Calculated properties

- CrP2, (100) film, about 7 Å thick: HSE06 hybrid DFT electron work function 4.62 eV